DFT results

Ir(EtCp)(chd) adsorbed on Ir(211) precovered with 5.5 H per nm², 1.82 nm² cell, chd: 1,3-cyclohexadiene
functional: rev-vdW-DF2
remark: an adsorbate's ring lies on the surface, and has nearly left its metal
nearest-neighbour distance from adsorbate Ir to surface Ir: 2.64 Å
minimum bond length from adsorbed-species carbon to surface iridium: 2.12 Å
longest C-C bond length in the adsorbate: 1.53 Å
longest Ir-C bond length in the adsorbate: 2.27 Å